1. CsNd2CuSe4 in Cmcm: HSE06 hybrid DFT (remark: 4f levels left out) computed min. direct gap 1.73 eV
2. GaTeCl in No. 186: HSE06 hybrid DFT computed min. direct gap 2.81 eV
3. Cu2Ga2Se3S in No. 6: HSE06 hybrid DFT computed min. direct gap 1.17 eV, crystallographic density Dx 5.22 g/cm3, energy above the lowest-energy combination of other phases 24 meV/atom [observed: CuGaS0.5Se1.5 (alloy, I-42d): optical gap 1.67 eV (absorption)]
4. K2SnI6 in No. 87: HSE06 hybrid DFT computed min. direct gap 1.46 eV, computed band gap including spin-orbit coupling 1.20 eV
5. SbIO6 in No. 148: HSE06 hybrid DFT computed min. direct gap 2.98 eV
6. Sb2Te3 in P-3m1: HSE06 hybrid DFT computed min. direct gap 0.60 eV
7. TlIF4 in No. 71: HSE06 hybrid DFT computed min. direct gap 3.70 eV
8. Pb2ThO4 in I4/mmm: HSE06 hybrid DFT computed min. direct gap 2.83 eV, crystallographic density Dx 8.88 g/cm3, energy above the lowest-energy combination of other phases 31 meV/atom